Calculated properties

Task: estimate the vdW-DF2 result for TaF5 adsorbed on Ru(0001), with a quarter layer of O in hcp hollows (2×2) (coverage 0.99 per nm², intact).
Answer: min. d(Ta–O), adsorbate Ta to surface O 2.14 angstrom

Q: What does vdW-DF2 give for Ta(NtBu)(NEt2)3 adsorbed on Mo(110), with half a layer of O in threefold hollows (2×1) (coverage 0.55 per nm², intact)?
A: The min. d(Ta–O), adsorbate Ta to surface O is 2.40 angstrom.